DFT results

compound	symmetry	case	theory	remark	result	measured
K₂RuCl₆ (potassium hexachlororuthenate(IV))	No. 139	-	r2SCAN+rVV10	-	calculated smallest valence-to-conduction band separation at the same k-point 0.41 eV	-
Sc₂FeIr₄SiB₂	No. 127	-	DFT-r2SCAN	-	density 12.84 g/cm³; decomposition energy ΔEd (compound minus competing phases) -17 meV atom⁻¹; atomisation energy per atom 6.71 eV per atom; density of states at the Fermi level 0.10 per eV per atom	-
Nb₄O₅I₁₀	No. 5	-	HSE06+D3	-	cell volume per atom 28.8 Å³/atom	-
Rb₂K₄O₃	No. 12	ion: K, by: vacancy	the learned potential PET-MAD (on structures that it relaxed and DFT didn't)	-	potassium vacancy migration energy Em (machine-learning interatomic potential) 0.20 eV	-
Ca₃B₂O₄F₄	No. 5	-	r2SCAN+rVV10	-	cell volume per atom 12.0 Å³/atom	-
Ti₄NbS₅	No. 187	-	DFT-r2SCAN	-	calculated Eg 0.00 eV	-
CsCrS₂	No. 166	-	DFT-PBE	-	density 4.44 g/cm³; decomposition energy ΔEd (compound minus competing phases) 42 meV atom⁻¹; atomisation energy per atom 3.59 eV per atom	-
Mg₂HfSe₄	No. 74	-	DFT-r2SCAN	-	density 5.20 g/cm³; decomposition energy ΔEd (compound minus competing phases) 45 meV atom⁻¹; atomisation energy per atom 4.31 eV per atom	-
EuAgSb	No. 194	-	DFT-r2SCAN	-	density 7.79 g/cm³; decomposition energy ΔEd (compound minus competing phases) -68 meV atom⁻¹; atomisation energy per atom 3.39 eV per atom; density of states at the Fermi level 0.12 per eV per atom	-
LiRh₂Ir	No. 44	-	DFT-PBE	-	density 12.31 g/cm³; decomposition energy ΔEd (compound minus competing phases) 3 meV atom⁻¹; atomisation energy per atom 5.25 eV per atom; density of states at the Fermi level 0.90 per eV per atom	-
MnPtO4	I41md	-	DFT-PBEsol	-	enthalpy of formation -1.13 eV per atom	-
Li₄MnH₆	No. 229	-	DFT-r2SCAN	the magnetic order is undecided	maximum local moment m_max 0.76 μB; magnetisation μ0M 0.00 T; energetic preference for ferromagnetism over the lowest-lying alternative ordering -1 meV per magnetic atom	-
TiCrCo₂	No. 225	-	DFT-PBE	-	density 7.23 g/cm³; decomposition energy ΔEd (compound minus competing phases) 92 meV atom⁻¹; atomisation energy per atom 5.01 eV per atom; density of states at the Fermi level 0.60 per eV per atom	-
Rb₂SnF₆ (rubidium hexafluorostannate)	No. 164	-	DFT-r2SCAN	-	magnetization M 0.00 Bohr magnetons per atom	-
KPdAlBr₆	No. 2	-	r2SCAN+rVV10	-	enthalpy of formation -1.12 eV per atom	-
CdI2-type zirconium(IV) sulfide	-	-	DFT-PBE	-	density 3.24 g/cm³; decomposition energy ΔEd (compound minus competing phases) -52 meV atom⁻¹; atomisation energy per atom 5.67 eV per atom	density = 3.82 g/cm³ (pycnometry), cohesive energy = 5.98 eV per atom (heats of formation)